Simulation summary

r2SCAN run on W-doped (10-12)[1-210] symmetric tilt GB in hcp Ru, solute replacing Ru at 3.4 Å from the GB plane, coverage of 1 atom per 0.69 nm² (remark: this method missed its lab check) finished: segregation energy from a substitutional site in bulk Ru (negative if bound) = -0.07 eV